Within DFT-r2SCAN, TmCoAl (Cmcm, no. 63) is found to have a D$_{calc}$ of 8.29 g/cm³, an energy above the convex hull of competing phases of 36 meV per atom and a density of states at the Fermi level of 0.52 per eV per atom.
Ti$_{3}$VO$_{8}$ (Cmmm, no. 65) was studied in DFT-r2SCAN, where its D$_{calc}$ equals 4.36 g/cm³, its energy above the convex hull of competing phases equals 31 meV per atom and its energy of cohesion equals 6.58 eV atom⁻¹.